DFT results

crystal	symmetry	functional	N(EF) [per eV per atom]
Hf4ZnAl	C2/m	DFT (r2SCAN)	0.56
Y₃NiCu₃	C2/m	DFT (r2SCAN)	0.60
TiMo₂Ga₂	P4/mbm	DFT (r2SCAN)	0.37
Hf3MnIr2	Cmmm	DFT (r2SCAN)	0.28
Ca₂Au₆Ge₃	P6̄2m	DFT (r2SCAN)	0.40
Ca₂Au₃Ga	Fmmm	DFT (r2SCAN)	0.46
K₂MgBr₆	C2/m	r²SCAN+rVV10	0.11
ScIn₂F₆	P1̄	DFT (r2SCAN)	0.057
TiCo₅Ga₄	P4/mmm	DFT (r2SCAN)	0.28
ScMgAgSn	Pmmm	DFT (r2SCAN)	0.41
ordered PtIn₀.₅Al₀.₅	P6₃/mmc	DFT (r2SCAN)	0.26
Ta₃Nb₄Au₂	C2/m	DFT (r2SCAN)	0.85
Y₃In₁₁	Immm	DFT (r2SCAN)	0.45
MoRh₄Ir	Cmmm	DFT (r2SCAN)	0.77
ordered Zr₂Se₂.₅S₀.₅	C2/m	DFT (r2SCAN)	0.24
ZrTi₂Cu₂Zn₂	C2/m	DFT (r2SCAN)	0.60
NdCoGe₂	Cmcm	DFT (r2SCAN)	0.39
La₂Cu₄Ga₃Ge	P4̄m2	DFT (r2SCAN)	0.49
V₇Ru₅	Cmmm	DFT (r2SCAN)	0.88
HfVCAs	P3̄m1	DFT (r2SCAN)	0.25
UTeS	Pnma	DFT (r2SCAN)	0.14
La₂YIn₉	P4/mmm	DFT (r2SCAN)	0.48
Ba₂Ni	P6₃mc	r²SCAN+rVV10	0.45
Pd6ZnAl3	P21/m	DFT (r2SCAN)	0.30